Task: estimate the ωB97M-V/SMD//B3LYP-D4 result for the first transition state in the aqueous cleavage of the Zr-O bond of Zr(OSiH3)2(OH)-OSiH3 (a cluster model of a silicate of Zr) by HF2⁻ (3 further explicit waters, etchant at 1 mol/L, a path on which the metal first binds the new group; at this point: Zr-F forms and Zr-O breaks).
Answer: Zr-O Wiberg bond order (bond to the leaving group) 0.82, intrinsic atomic orbital charge on the central Zr 1.75 e, intrinsic atomic orbital charge on the leaving O -0.93 e and Zr-F Wiberg bond order (forming bond) 0.17

Task: estimate the ωB97M-V/SMD//B3LYP-D4 result for the second intermediate (Int2) for HF2⁻ attack on Zr(OH)3-OZr(OH)3 (a cluster representing ZrO2) leading to Zr–O bond rupture in water (no further explicit waters, etchant at 1 mol/L, a path on which the metal first binds the new group; at this point: with the bond whole and a new group other than water on the metal).
Answer: Zr-O Wiberg bond order (bond to the leaving group) 0.89, intrinsic atomic orbital charge on the central Zr 1.82 e and intrinsic atomic orbital charge on the leaving O -0.86 e

Task: estimate the ωB97M-V/SMD//B3LYP-D4 result for the third intermediate in the aqueous cleavage of the Zr-O bond of Zr(OH)3-OZr(OH)3 (a cluster model of ZrO2) by HF (6 further explicit waters, etchant at 1 mol/L, a path on which the metal first binds the new group; at this point: with the bond whole and a new group other than water on the metal).
Answer: Zr-O Wiberg bond order (bond to the leaving group) 0.22, intrinsic atomic orbital charge on the central Zr 1.77 e, intrinsic atomic orbital charge on the leaving O -0.69 e and Zr-F Wiberg bond order (new bond) 0.55

Q: What does ωB97M-V/SMD//B3LYP-D4 give for the first transition state in the aqueous cleavage of the Zr-O bond of Zr(OH)3-OZr(OH)3 (a cluster model of ZrO2) by two HF (3 further explicit waters, etchant at 1 mol/L, its parts already together, a path on which the metal first binds the new group; at this point: Zr-F forms)?
A: The Zr-O Wiberg bond order (bond to the leaving group) is 0.78, the intrinsic atomic orbital charge on the central Zr is 1.77 e, the intrinsic atomic orbital charge on the leaving O is -0.81 e and the Zr-F Wiberg bond order (forming bond) is 0.04.

Q: What does ωB97M-V/SMD//B3LYP-D4 give for the fourth intermediate in the aqueous cleavage of the Zr-O bond of Zr(OH)2F-OZr(OH)3 (a cluster model of ZrO2) by H2O2 (keeping its O-O bond) (3 further explicit waters, etchant at 1 mol/L, a path on which the metal first binds the new group; at this point: with the bond whole and a new group other than water on the metal)?
A: The Zr-O Wiberg bond order (bond to the leaving group) is 0.48, the intrinsic atomic orbital charge on the central Zr is 1.73 e and the intrinsic atomic orbital charge on the leaving O is -0.82 e.

Q: What does ωB97M-V/SMD//B3LYP-D4 give for the third transition state for Zr–O bond cleavage in Zr(OH)3-OZr(OH)3 (ZrO2 cluster model) by HF in water (no further explicit waters, etchant at 1 mol/L, a path on which the metal first binds the new group; at this point: Zr-O breaks)?
A: The Zr-O Wiberg bond order (bond to the leaving group) is 0.03, the intrinsic atomic orbital charge on the central Zr is 1.86 e and the intrinsic atomic orbital charge on the leaving O is -0.84 e.